Calculated properties

Compound; System; Theory; Remark; Zr 3d5/2 relative binding energy (substrate line set to zero) [eV]
ZrO₂(1̄11) (monoclinic, hydroxylated, bridging OH at 4.5 nm⁻²); "surface Zr atom (bonded to 6 O, and to F of the adsorbate; 1.7 Å below the adsorbate-free surface's top heavy atom) beside reacted HF (split into F (on Zr) and H (on O)), 0.75 nm⁻² coverage"; PBEsol ΔSCF on r2SCAN+rVV10 geometries; "its lab check passed, but had no case like this; other products may be lower; less sure for a transition metal in a compound"; 0.17